Computed values

Hf3PbO8 (P-43m)
functional: r²SCAN+SOC
volume: 11 Å³/atom

BaPtZn2 (R-3m)
functional: TM
computed band gap: 0.0 eV

SnZnTe2 (R3m)
functional: HSE06
computed band gap: 0.4 eV

InGa2BAs4 (R3m), -2.4% (0001) biaxial strain
functional: HSE06
volume: 21 Å³/atom

ScInN2 (P4/nmm)
functional: M06-SX
mean electron effective mass: 0.34 m_e

antiperovskite Mg3NBi
functional: LDA
bulk modulus: 83 GPa

chalcopyrite copper thiogallate (I-42d)
functional: HSE06
remark: doubtful: two programs disagree under PBEsol
computed band gap: 2.1 eV
observed: band gap = 2.38 eV (chalcopyrite, 298 K)

In3Al3P2Sb4 (P3m1), at 6 GPa
functional: GGA-PBEsol
lowest optical phonon at the zone centre (negative if imaginary): 19.98 cm⁻¹

Fe3In (Pm-3m)
functional: r²SCAN
volume: 14 Å³/atom

Nb8Ir (I4/mmm)
functional: GGA-PBEsol
density of states within about 0.2 eV of the Fermi level: 0.816 states/eV per atom
shear modulus (Hill average): 65.01 GPa
Young's modulus (Hill average): 176.4 GPa
elastic constant C11: 321.6 GPa
elastic constant C12: 148.5 GPa
elastic constant C13: 152.6 GPa

Ba3Al2MoO9 (P-3m1)
functional: r²SCAN
highest zone-centre vibration of the computed cell: 746.7 cm⁻¹

Mn2Ge (P6_3/mmc), +0.5% (0001) biaxial strain
functional: r²SCAN
net magnetic moment: 2.2 μB/atom